Calculated properties

Task: estimate the DD-PBE0 on r²SCAN+rVV10 geometries result for a (110) superlattice of rock-salt MgO and ZnO (2 and 1 cation planes in turn, stress-free, space group Immm) (remark: not checked against measurements).
Answer: theoretical band gap E$_g$ 5.74 eV

Q: What does harmonic transition-state theory on rev-vdW-DF2 give for the reaction CH3CH2CH2CH* → CH3CH2CH2C* + H* on Al/Cu-terminated η2-CuAl(001) (axes b < c < a) (remark: this method missed its lab check on barriers)?
A: The lg(k$_{fwd}$/s⁻¹) at 200 °C is -2.9, the lg(k$_{fwd}$/s⁻¹) at 300 °C is -0.1, the lg(k$_{fwd}$/s⁻¹) at 400 °C is 2.0 and the 300 °C reverse rate constant per site at unit coverages, log10(k/s⁻¹) is 3.6.

Task: estimate the hybrid DFT (HSE06) result for interstitial Zn (Zn$_{i}$) diffusion in θ-aluminium oxide (space group C2/m, no. 12) (path: the lowest for long-range travel along one line, charge +2) (remark: not checked against measurements).
Answer: lowest principal component of the activation elastic dipole tensor, transition state minus the orientation average of the ground state (positive if the crystal expands) -19.4 eV, middle eigenvalue of ΔP = P$_{saddle}$ − ⟨P$_{ground}$ state⟩, with ⟨ ⟩ the average over orientations (positive for lattice expansion) 0.3 eV and ΔP$_{max}$, largest principal elastic dipole of the transition state after subtracting the orientation-averaged ground-state dipole (positive for dilatation of the crystal) 12.4 eV

Q: What does r²SCAN ΔSCF on r²SCAN+rVV10 geometries give for a C atom (in C4H10AlO; bonded to 3 H and C; one of 2 alike) of the adsorbed product of the step Si-H* + AlMe2(OiPr) → Si-AlMe(OiPr)* + CH4 on Si0.5Ge0.5(100)-(2×1), with one H on each dimer atom (coverage 0.82 per nm²) (remark: its lab check passed, but had no case like this; one random arrangement of the alloy; the product may have lower forms)?
A: The BE(C 1s) relative to E$_{vac}$ of the surface prior to adsorption (single-line experimental calibration) is 289.28 eV.

Q: What does PBEsol ΔSCF on HSE06 geometries give for an N atom (bonded to 1 Al at 1.89 Å and 3 Ga at 1.95 to 1.96 Å; 3.2 Å from the defect's centre; 1.0 Å into the Al0.25Ga0.75N from the interface at the Ga face (0001) of GaN) at an N vacancy (charge 0; spin moment 1 μB; 1.6 Å into the GaN from the interface at the Ga face (0001) of GaN) in a stack of coherent epitaxial film of Al$_{0.25}$Ga$_{0.75}$N on the (0001) surface of GaN (remark: atoms' shifts narrowly missed their lab check; one small model of the interface; the alloy is an ordered stand-in)?
A: The N 1s initial-state shift referenced to the same atom without the defect is -0.01 eV and the final-state component of the N 1s CLS vs. the same atom in the defect-free cell is -0.18 eV.

Q: What does scalar-relativistic MP2 give for a pair of neutral Os and Tl atoms in vacuum (lowest electronic state found, classical scattering by the repulsive part of the potential, by centre-of-mass energy) (remark: not checked against measurements; less sure, as one determinant describes the pair poorly)?
A: The momentum-transport cross section for collisions at 100 eV is 5.95 Å² and the momentum-transport cross section for collisions at 300 eV is 3.93 Å².

Q: What does HSE06-D3(BJ)//r²SCAN+rVV10 give for the reaction Ga(C2H5)3(g) → Ga(C2H5)2* + C2H5* (dissociative adsorption; Ga(C2H5)2 goes to the In adatom and C2H5 to the In rest atom) at an adatom and the nearest rest atom (bare In and bare In) on clean InN(0001)-(2×2) surface with In adatoms (1.30 nm² cell) (remark: not checked against measurements)?
A: The pre-reaction adsorption energy, negative when bound is -1.67 eV and the reaction energy relative to the separated reactants is -1.73 eV.

Q: What does DFT-PBEsol give for the band of the Si-O stretch of O bonded to Hf and Si (mixed with the Hf-O stretch of O bonded to Hf and Si; one mode per cell) at the reacting site before the step O-HfI3* + H2S → O-HfI2(SH)* + HI (earlier: HfI4 binds at O-H and loses I as HI) on Q³ α-cristobalite SiO$_2$(101) surface (4.9 SiOH nm⁻²) (1.6 nm² cell) (remark: such values missed their lab check in r2SCAN+rVV10)?
A: The vibrational frequency in the harmonic approximation is 995 cm⁻¹.

Q: What does RPBE at r²SCAN's lattice give for an Y–H defect pair (Y$_{Ca}$–H$_{i}$) in alpha-calcium difluoride (charge 0, C4v symmetry)?
A: The hydrogen–yttrium bond distance in the defect center is 2.200 Å.

Q: What does LAK on r²SCAN geometries give for La-substituted cubic SrTiO$_3$ (Pm-3m) ([La] = 6.2×10²⁰ cm⁻³, 3.7% of Sr sites) (periodic array of neutral dopants, at the undoped r2SCAN lattice, no spin-orbit coupling) (remark: the same calculation in HSE06 missed its lab check; forms that distort the whole host were lower)?
A: The rigid-band electron optical effective mass of the undoped host at equal carrier density is 0.748 m₀ and the unscreened Drude plasma frequency of the pure host with equivalent rigid-band electron doping is 1.07 eV.

Task: estimate the r²SCAN on r²SCAN+rVV10 geometries result for an F atom (bonded to C; F-C 1.33 Å; one of 3 alike) of intact adsorbed hexafluoroacetylacetone (enol) on adsorbate-free β-Ga$_2$O$_3$(010) (coverage 0.73 per nm²) (remark: the surface is metastable, as it has a lower form; at best metastable, as a reacted form is lower; a bond of the surface opens).
Answer: net Bader charge of the fluorine atom in the ground state -0.67 e, q$_{Bader}$(F) with the core hole (hole charge included) 0.07 e, adsorbate's uptake of Bader electrons in response to core ionisation (overstates the charge transfer) 0.18 and difference between the highest and lowest initial-state F 1s shifts of like atoms 0.06 eV

Task: estimate the r²SCAN+rVV10 result for Co 6-mer on Si(111) with a complete CH$_3$ termination of one CH$_3$ on every top Si atom (lowest heaped or upright form) (remark: may include a change of the surface itself; an atom lies within the surface; the lowest form lies wholly beneath the top layer).
Answer: nearest-neighbour distance to surface Si 2.24 Å, Hirshfeld net spin population N↑ − N↓ of the cluster 2.7 μ_B and adhesion energy from a single-point free-cluster reference at the supported geometry (positive if bound) 16.18 eV

Q: What does HISS give for O_i near a-Al$_2$O$_3$ on β-Ga$_2$O$_3$(-201) (0.7 Å into the β-Ga2O3 from interface 1, bonded to 3 Ga at charge +1, bonded to 3 Ga at charge -2) (remark: one site in one model; the defect moves or rebonds away from this site; its depth differs with its charge; the same calculation in HSE06 missed its lab check)?
A: The effective correlation energy U for defect charge q = 0 is 3.00 eV.

Task: estimate the hybrid DFT (HSE06) result for a N–vacancy defect pair (NO–VO) in hafnon (hafnium(IV) silicate) (in its lowest form at each charge) (remark: not checked against measurements).
Answer: trace of the relaxation volume tensor for q = +1, E$_F$ at the VBM 2.6 Å3, relaxation volume ΔV$_{rel}$ of the +1 charge state, Fermi energy at the conduction band edge 6.6 Å3, linear strain dependence of the formation energy under in-plane biaxial tension on (001), defect charge +1, Fermi level pinned at the valence band edge -57 meV/%, dE_f/dε for uniaxial stress ∥ [100] (ε > 0 in tension, q = +1, E$_F$ = E$_{VBM}$, min. over orientations) -90 meV/% and formation energy change per unit tensile strain under [100] uniaxial stress, highest value over orientations, q = +1, E$_F$ at the valence band maximum 36 meV/%

Q: What does LAK on r²SCAN geometries give for an O atom (bonded to 4 Zn; 3.51 Å from the defect) at an O vacancy holding one H (charge -1; as H on metal; the missing O was bonded to 1 Ga and 3 Zn; nearest metals Zn at 1.5 Å, Ga at 1.7 Å, Zn at 2.0 Å, Zn at 2.3 Å and Ga at 3.5 Å) in amorphous In-Ga-Zn-O (In:Ga:Zn = 1:3:6) (remark: such values missed their lab check; a learned potential made the glass; metals trap two of the electrons, and in HSE06 such forms are almost never as stable as charge +1)?
A: The ¹⁷O quadrupole coupling constant (C_Q) is 1.92 MHz.

Task: estimate the RPBE ΔSCF on r²SCAN+rVV10 geometries result for a C atom (bonded to H and C, and to O of the surface) of intact adsorbed C2H2 on 0.25 ML O(fcc)/Ir(111)-(2×2) (coverage 0.98 per nm²) (remark: not checked against measurements; a bond of the surface opens).
Answer: C 1s CLS (ref. C bonded to H and C in gaseous C$_2$H$_2$, work function of the adsorbate-free surface added) -0.83 eV

Q: What does RPBE//rev-vdW-DF2 give for scission of Al(CH3)Cl2* into AlCl2* and CH3* on Al-terminated ZrAl3 (110) in the D0₂₃ (ZrAl3-type) structure?
A: The activation barrier relative to the adsorbed reactant is 0.34 eV and the transition-state energy relative to the gas-phase reactant is -0.76 eV.

Task: estimate the optB88-vdW//rev-vdW-DF2 result for the reaction Ni(CH3N(CH3)CH2C(CH3)O)* → Ni* + CH3N(CH3)CH2C(CH3)O* on Ni/Si-terminated NiSi(010) (axes b < a < c) (remark: this method puts whole depositions too far uphill).
Answer: energy change of the surface reaction, each species adsorbed on its own -0.19 eV

Q: What does hybrid DFT (HSE06) give for C on N's site next to C on N's site in beta-Si3N4 (space group P63/m) (in its lowest form at each charge) (remark: the pair may not be bound; not checked against measurements)?
A: The change in defect formation energy at -1.5% volumetric strain under hydrostatic deformation, charge state -2, Fermi level at the VBM is 184 meV, the change in defect formation energy at +1.5% volumetric strain under hydrostatic deformation, charge state -2, Fermi level at the VBM is -184 meV, the change in defect formation energy at -2% biaxial strain in the (001) plane for charge state -2, with the Fermi level at the VBM is 234 meV, the change in defect formation energy at +2% biaxial strain in the (001) plane for charge state -2, with the Fermi level at the VBM is -268 meV, the strain-induced shift in formation energy for the lowest-energy defect orientation, uniaxial stress along [100], -1% strain, q = -2, E$_F$ = E$_{VBM}$ is -84 meV and the strain-induced shift in formation energy for the lowest-energy defect orientation, uniaxial stress along [100], +1% strain, q = -2, E$_F$ = E$_{VBM}$ is -102 meV.

Q: What does HISS give for Zn on In's site in bixbyite In2O3 (space group Ia-3) (on the In site with 6 O neighbours at a mean 2.19 Å, net spin 1 μB at charge 0 and 0 μB at charge -1, in a metastable form at charge 0) (remark: the same atoms are lower as another defect; such values missed their lab check)?
A: The PL band width W(0 K) for electron capture by the 0 state is 0.54 eV.

Task: estimate the DFT (LDA) result for a bilayer of BiTeI (I-Bi-Te from the bottom) on BiTeI (Te-Bi-I from the bottom) in AbC AcB stacking (sites lettered from the bottom, anions in capitals) (remark: not checked against measurements).
Answer: VBM relative to the vacuum level above -5.634 eV and conduction-band minimum (CBM) measured from the upper-surface vacuum level -4.306 eV

Task: estimate the HSE06 on r²SCAN+rVV10 geometries result for a 0°-aligned MgBr$_2$-on-GaSe heterobilayer with AbbA-BcA stacking order (sites lettered from the bottom, anions in capitals, strained to a common lattice) (remark: not checked against measurements).
Answer: theoretical band gap E$_g$ 2.79 eV

Task: estimate the HISS result for vacant O site near the boundary between Al$_2$SiO$_5$ and GaN(0001) (4.8 Å into the amorphous Al2SiO5 from interface 2, the N face, (000-1), of GaN against Al2SiO5, at a site bonded to 3 Al) (remark: one site in one model; one charge is only metastable; includes a wider rearrangement of the stack; not converged with the cell's size; a lower structure may be missing; the same calculation in HSE06 missed its lab check).
Answer: E$_t$ − E$_v$ (+2/+1), GaN 5.41 eV and E$_t$ − E$_v$ (+2/0), GaN 4.45 eV

Q: What does hybrid DFT (HSE06) give for an O vacancy with added H near the interface of SiO$_2$ on Si$_{0.75}$Ge$_{0.25}$(001) strained to Si (5.6 Å into the amorphous SiO2 from interface 1) (remark: one site in one model; not checked against measurements)?
A: The E$_{bind}$(H) referenced to H interstitial 5.4 Å deep in a-SiO$_2$, E$_F$ = E$_V$ of Si$_{0.75}$Ge$_{0.25}$, positive for binding is 1.38 eV, the energy gained by binding H, relative to interstitial H 5.4 Å into a-SiO$_2$, for E$_F$ at the centre of the Si$_{0.75}$Ge$_{0.25}$ gap is 1.38 eV and the binding energy of H referenced to interstitial H (5.4 Å into the amorphous SiO$_2$), Fermi energy at the CBM of Si$_{0.75}$Ge$_{0.25}$, positive = bound is 1.05 eV.